Calculations on one impact of a neutral 15 eV He atom on clean (100) surface of tungsten (incident along the normal, on a line that passes 0.53 Å from W at the top and 1.73 Å from W 1.5 Å below the top, slab at 0 K) with r2SCAN molecular dynamics (remark: not checked against measurements; one trajectory, not a mean) yield a number of the slab's bonds left broken of 0.00.